First-principles data

Task: estimate the LAK result for WTiSi3C5 (space group P3m1).
Answer: calculated E_gap 0.00 eV

Task: estimate the PET-OMat-S (machine-learned potential) result for Ba2CaCl6 (space group P-62m) (on the lattice of Ba2SrCl6).
Answer: lowest zone-center optical phonon frequency (negative if imaginary) 47.80 cm-1

Q: What does r²SCAN+rVV10 give for Ni4Mn3Cu (space group Fmm2)?
A: The near-Fermi-level density of states (DOS, window half-width ≈ 0.4 eV) is 0.567 states/eV per atom, the spin polarisation near the Fermi level is -40.85 % and the maximum local spin moment is 3.751 μ_B.

Task: estimate the MS-B86bl result for Al7As2Sb5 (space group R3m).
Answer: reciprocal of the direction-averaged inverse hole effective mass 0.235 mₑ

Task: estimate the r2SCAN result for In3Al2SbSe6 (space group C2/m).
Answer: lowest zone-center optical phonon frequency (negative if imaginary) -25.60 cm-1

Q: What does r2SCAN give for BaSr3O8 (space group Immm)?
A: The Sr–neighbour distance averaged over the 10 closest atoms is 2.640 Å.

Task: estimate the HSE06 result for Cu2CdSnSe2Te2 (space group Fmm2).
Answer: atomic volume 27.6 Å³/atom

Task: estimate the HSE06+D3(BJ) result for Sr2TeCl2 (space group P-3m1).
Answer: atomic volume 30.6 Å³/atom

Task: estimate the r2SCAN result for Ba2Zn3 (space group Immm).
Answer: calculated E_gap 0.00 eV

Q: What does optB88-vdW give for NbSnSSe3 (space group P3m1)?
A: The near-Fermi-level density of states (DOS, window half-width ≈ 0.2 eV) is 0.671 states/eV per atom.

Q: What does r²SCAN+rVV10 give for B4NP3 (space group P3m1)?
A: The atomic volume is 10.3 Å³/atom.

Task: estimate the rVV10 result for TiSe2Br2 (space group C2/m) (on the lattice of ZrSe2Br2) (remark: without LO-TO splitting).
Answer: maximum zone-center phonon frequency (no LO-TO splitting) 309 cm-1